Calculated properties

blythite (Mn5Si3O12) | r2SCAN0 (remark: in the listed cell's axes, as a mean over any domains of the calculated C2/c structure) | elastic constant C11 254 GPa | elastic constant C12 121 GPa | elastic constant C13 121 GPa | elastic constant C33 254 GPa | elastic constant C44 63.5 GPa | elastic constant C66 63.5 GPa
inverse spinel In2MgS4 [Imma] | rVV10 (remark: in the model cell's axes, which needn't be the real crystal's) | elastic constant C11 114 GPa | elastic constant C12 32.8 GPa | elastic constant C13 57.4 GPa | elastic constant C33 84.0 GPa | elastic constant C44 36.7 GPa | elastic constant C66 13.1 GPa
orthorhombic KCN [Pmmn] | revPBE+D3 (remark: in the model cell's axes, which needn't be the real crystal's) | elastic constant C11 24.4 GPa | elastic constant C12 2.3 GPa | elastic constant C13 17.7 GPa | elastic constant C33 37.2 GPa | elastic constant C44 2.3 GPa | elastic constant C66 3.6 GPa